Calculated properties

## Tl2EuP2S7 in P-1
r²SCAN+rVV10 results
Eu local moment: 6.42 μ_B

## IrCaGe in P4/nmm, No. 129
r2SCAN results
K0: 81 GPa